DFT results

According to DD-r2SCANH, trirutile lithium hexafluorotitanate has a theoretical band gap of 10.02 eV.